crystal  space group  method  result
orthorhombic CoAuSn8  #21  DFT-PBEsol  density of states N(E) averaged over approximately E_F ± 0.2 eV 0.385 states/eV per atom
Ta2TiC3  I4/mmm  DFT-PBEsol  density of states N(E) averaged over approximately E_F ± 0.2 eV 0.314 states/eV per atom; intraband plasma frequency ω_p (isotropic average) 6.725 eV; basal-plane Drude plasma energy ħω_p 6.759 eV; c-axis Drude plasma frequency 6.657 eV; direction-averaged ρλ 8.597 10⁻¹⁶ Ω m²; basal-plane ρλ 8.686 10⁻¹⁶ Ω m²